Calculated properties

amorphous Al₂O₃ with 7.2 OH groups/nm², Al atom (bonded to 2 C and Cl, and to O of the surface) of intact adsorbed AlMe2Cl, coverage 0.90 per nm² by r²SCAN on r²SCAN+rVV10 geometries (remark: one small patch, and a learned potential made the glass; the surface is metastable, as it has a lower form; a bond of the surface opens) -> Bader charge on Al in the ground state 2.35 e, Bader charge of Al with the core hole (hole charge included) 2.49 e, screening electrons gained by the adsorbate with the core hole (Bader count, which overstates charge transfer) 0.16